Simulation summary

When Al4InGaN6 (Cm) is calculated with PET-MAD-S 1.6 (machine-learned potential), the B0 is 189 GPa. When Na3SI (Pm-3m, #221) is calculated with PET-OMAD-S (machine-learned potential), the B0 is 20 GPa. When NiCoFe2 (P4/mmm, #123) is calculated with EAM (force field), the B0 is 140 GPa. We ran SevenNet-l3i5 (machine-learned potential) on BaCd2SbBi (P3m1) and found that its B0 is 28 GPa. When Co5Ni3Ge5Si3 (Pm) is calculated with SevenNet-0 (machine-learned potential), the B0 is 161 GPa. When Al6As2PSb3 (P31m, #157) is calculated with MACE-MPA-0 (machine-learned potential), the B0 is 65 GPa. When Ga4Al2P2As3Sb (Cm, #8) is calculated with PET-MAD-S 1.6 (machine-learned potential), the B0 is 68 GPa. We ran PBE+D3(BJ) on GaIn3Se3S (Pm, #6) and found that its B0 is 28 GPa. When AlLu3O6 (R-3, #148) is calculated with SevenNet-l3i5 (machine-learned potential), the B0 is 165 GPa. We ran DFT-PBEsol on SiGe3 (P-4m2, #115) and found that its B0 is 75 GPa. When Cd8SSeTe6 (Pmm2) is calculated with MACE-MPA-0+D3(BJ) (machine-learned potential), the B0 is 42 GPa. When In2AlPAs2 (Cm) is calculated with DFT-PBE, the B0 is 58 GPa. When VScNO (R3m, #160) is calculated with PET-OMAD-S (machine-learned potential), the B0 is 211 GPa. When Sn2Si3CGe4 (Cm) is calculated with PET-OMat-S (machine-learned potential), the B0 is 67 GPa. When Al6NiPt3 (P3m1, #156) is calculated with PET-OMat-S (machine-learned potential), the B0 is 145 GPa. When Ti4TaNbMoAl9 (Pmmm) is calculated with MACE-MPA-0 (machine-learned potential), the B0 is 150 GPa. When Fe2GeSi (P-6m2, #187) is calculated with PET-OMat-S (machine-learned potential), the B0 is 161 GPa. We ran DFT-PBE on zinc-blende SiGe and found that its B0 is 71 GPa. We ran DFT-PBEsol on MgZnSi2As4 (I-4) and found that its B0 is 69 GPa. When Zn4SO3 (P-43m) is calculated with BLYP (remark: doubtful: the differences between the cells may be largely numerical noise or rounding), the B0 is 89 GPa. We ran DFT-PBEsol on NbTiCN (C2/m, #12) and found that its B0 is 301 GPa. We ran PET-OMat-S+D3(BJ) (machine-learned potential) on Zn2Hg2CdMg3Te8 (C2, #5) and found that its B0 is 40 GPa. When RbLaCl4 (R-3m) is calculated with PBE+D3(BJ), the B0 is 26 GPa. When LaCa2Sr (P4/mmm, #123) is calculated with PET-OMAD-S (machine-learned potential), the B0 is 18 GPa.